{"compound": "the intermediate in the aqueous oxidation of the Si-Si bond of SiH-Si at a corner of a ten-atom cage cut from silicon and capped with H, as on a (111) face (a cluster model of silicon) by H2O2 with F⁻", "system": "3 further explicit waters, etchant at 1 mol/L, its parts already together, multistep oxidation; at this point: with the bond whole", "method": "B3LYP-D4/C-PCM", "length of the Si–Si bond to the leaving group [Å]": 2.370}
{"compound": "intermediate in the aqueous cleavage of the Si-Si bond of SiH3-SiH3 (a cluster model of silicon) by HF2⁻", "system": "no further explicit waters, etchant at 1 mol/L, associative path; at this point: adduct", "method": "B3LYP-D4/C-PCM", "length of the Si–Si bond to the leaving group [Å]": 2.346, "Si-F bond length (entering group) [Å]": 1.763, "angle between the newly formed bond and the leaving-group bond [°]": 96}
{"compound": "first saddle point on the aqueous pathway for Si-Si bond cleavage in Si(OH)3-Si(SiH3)3 (Si cluster model) by HF2⁻", "system": "3 further explicit waters, etchant at 1 mol/L, associative path; at this point: Si-F forms", "method": "B3LYP-D4/C-PCM", "length of the Si–Si bond to the leaving group [Å]": 2.337, "abs(ν_imag) [cm-1]": 128, "length of the partially formed Si-F bond [Å]": 2.209, "forming bond–leaving group bond angle [°]": 78}
{"compound": "second transition state in the aqueous oxidation of the Si-Si bond of SiH2(OH)-SiH3 (a cluster model of silicon) by H2O2 with F⁻", "system": "3 further explicit waters, etchant at 1 mol/L, its parts already together, multistep oxidation; at this point: 2 H transfers", "method": "B3LYP-D4/C-PCM", "length of the Si–Si bond to the leaving group [Å]": 2.374, "abs(ν_imag) [cm-1]": 354}
{"compound": "first transition state in the aqueous oxidation of the Si-Si bond of SiH(NH2)2-SiH3 (a cluster model of silicon-rich nitride) by peracetic acid", "system": "3 further explicit waters, etchant at 1 mol/L, multistep oxidation; at this point: Si-O forms", "method": "B3LYP-D4/C-PCM", "length of the Si–Si bond to the leaving group [Å]": 2.347, "abs(ν_imag) [cm-1]": 85, "length of the partially formed Si-O bond [Å]": 2.356, "forming bond–leaving group bond angle [°]": 84}
{"compound": "first intermediate in the aqueous cleavage of the Si-Si bond of SiH3-SiH3 (a cluster model of silicon) by OH⁻", "system": "1 further explicit water, etchant at 1 mol/L, associative path; at this point: adduct", "method": "B3LYP-D4/C-PCM", "length of the Si–Si bond to the leaving group [Å]": 2.357, "Si-O bond length (entering group) [Å]": 1.863, "angle between the newly formed bond and the leaving-group bond [°]": 96}
{"compound": "TS2 of Si–Si bond oxidation by ClO⁻(aq), Si(SiH3)2F–SiH3 silicon model cluster", "system": "3 further explicit waters, etchant at 1 mol/L, multistep oxidation; at this point: Si-O forms, Si-Si breaks and O-Cl breaks", "method": "B3LYP-D4/C-PCM", "length of the Si–Si bond to the leaving group [Å]": 2.442, "abs(ν_imag) [cm-1]": 372}
{"compound": "the second transition state in the aqueous cleavage of the Si-Si bond of Si(OH)-Si at a corner of a ten-atom cage cut from silicon and capped with H, as on a (111) face (a cluster model of silicon) by HF with H3O⁺", "system": "3 further explicit waters, etchant at 1 mol/L, its parts already together, associative path; at this point: Si-Si breaks and 3 H transfers", "method": "B3LYP-D4/C-PCM", "length of the Si–Si bond to the leaving group [Å]": 4.413, "abs(ν_imag) [cm-1]": 653}